First-principles data

With LAK, we obtain for YInAl₂O₆ (R32) a conduction-band effective mass of 0.38 m0.

With PBE, we obtain for the neutral phosphorus vacancy (V_P) in SrSnP (P4/nmm) (24-site supercell) (remark: doubtful: the average over energy may be far from the value at the Fermi level itself, and can even change the other way) an electronic DOS in a window of about ±0.4 eV centered on the Fermi energy of 0.242 states/eV per atom.

Calculations on the Cs₂BrI (110) surface (P4/mmm) (15.5 Å thick) with PBE yield a theoretical minimum direct band gap of 3.642 eV.

Calculations on VNbS₄ (Cmmm) with PBEsol yield a lattice parameter a of 8.217 Å, a lattice constant b of 8.277 Å, a lattice constant c of 3.215 Å, a density ρ of 4.132 g/cc, an avg. NN distance r_NN of 2.330 Å and an average distance d_avg from Nb to the 6 nearest atoms of 2.425 Å.

Calculations on NbWMo₂Te₈ (P6̄m2) with PET-MAD-S 1.6 (machine-learned potential) (remark: doubtful: it includes the strain energy of another functional's geometry) yield an E_form of -0.3 eV atom⁻¹.

With PBEsol, we obtain for the Sn₄PbS₃Te₂ (112̄0) surface (R3m) (8.6 Å thick) (remark: doubtful: it includes the strain energy of another functional's geometry) a surface formation energy of 0.3 J m⁻².

Calculations on the (11-20) surface of hcp Al (P63/mmc) (21.5 Å film) with rSCAN yield a work function of 4.2 eV. Measurements on Al (Fm-3m) find a work function of 4.25 eV (clean surface in vacuum).

Calculations on a cadmium-on-aluminum substitution (Cd_Al) (site 3 of 4) in Al₄Se₃S (P3m1) (sublattice concentration 1/16) with optB88-vdW (remark: doubtful: it includes the strain energy of another functional's geometry) yield an energy of substitution of 1.6 eV.